Calculated properties

nickel thermal ALD on the Ni(111) surface by alternating Ni(CH2CHCH2)2 and HCOOH pulses, doses: 10 Pa for 2 s then 100 Pa for 10 s, with 5 s purges
functional: a mean-field microkinetic model on RPBE//rev-vdW-DF2 (worse than guessing on published processes)
remark: this model missed its lab check; the model has no sink for the precursor's carbon, so any that stays limits growth; no growth of Ni; that may be false, as this functional puts deposition too far uphill
net areal density of Ni atoms added per cycle at 100 °C: 0.00 atoms/nm²
net areal density of Ni atoms added per cycle at 300 °C: 0.016 atoms/nm²
net areal density of Ni atoms added per cycle at 400 °C: 0.045 atoms/nm²